First-principles data

When rutile TiO2 with 1 Be_Ti and 2 H_i per 8-f.u. cell (lowest-energy configuration found, relaxed to zero stress, space group P1, ideal rutile axes with a ≤ b, single domain at 0 K and constant strain) is calculated with LDA (remark: the same calculation in r2SCAN+rVV10 missed its lab check; the rutile cell is partly reconstructed; the cell is polar, so this may be a frozen ferroelectric's response; undoped rutile TiO2 comes out much too soft), the mean static permittivity is 56.0, the static permittivity along a is 48.5, the static permittivity along b is 65.2 and the static permittivity along c is 54.2.
When the aqueous oxidation of the Si-C bond of Si(OH)3-CH2SiH3 (a cluster model of SiC or SiCO) by peracetic acid (3 additional explicit water molecules, 1 M etchant, stepwise oxidation) is calculated with B3LYP-D4/C-PCM (remark: this method missed its lab check), the Gibbs energy rise at 25 °C (between the two points that set ωB97M-V's barrier) is 129.0 kJ/mol.
When O-deficient site (V_O) with 2 F added, close to the a-Al2O3/a-InGaZn4O7 interface (1.9 Å into the a-Al2O3 from interface 1) is calculated with HISS (remark: one site in one model; a lower structure may be missing; not checked against measurements), the passivation reaction energy (negative if exothermic) exchanging atoms with F2 molecules (Fermi level at mid-gap of amorphous InGaZn4O7) is -5.11 eV and the passivation reaction energy (negative if exothermic) from 2 HF, releasing H2 (Fermi level at mid-gap of amorphous InGaZn4O7) is 0.97 eV.
When the reaction Co(CH2CCH2)(CO)3* → Co(CH2CCH2)(CO)2* + CO* on Co(0001) is calculated with harmonic transition-state theory on r2SCAN+rVV10//rev-vdW-DF2 (remark: the same calculation in rev-vdW-DF2 missed its lab check on barriers; its magnetic state may differ from rev-vdW-DF2's), the log10 of the forward rate constant in s⁻¹ (200 °C) is 10.5, the log10 of the forward rate constant in s⁻¹ (300 °C) is 11.0, the log10 of the forward rate constant in s⁻¹ (400 °C) is 11.3 and the log10 of the backward rate constant in s⁻¹ (300 °C, per site at unit coverages) is 9.7.